DFT results

At the r2SCAN+rVV10 level, Cu2HgSnTe4 (I-42m) shows a γ (most stable face and termination) of 0.39 J/m².

According to PBEsol, Sc3AsTe2 (R-3m, No. 166) has a γ (most stable face and termination) of 0.73 J/m² and a work function of the most stable termination of the lowest-energy surface of 3.95 eV.

At the r2SCAN level, intermetallic Sc5Rh2In4 (Pbam, No. 55) shows a γ (most stable face and termination) of 0.89 J/m² and a work function of the most stable termination of the lowest-energy surface of 4.41 eV.

According to r2SCAN+rVV10, Y3C2 (yttrium carbide) (P-3m1, No. 164) has a γ (most stable face and termination) of 0.67 J/m² and a work function of the most stable termination of the lowest-energy surface of 3.67 eV.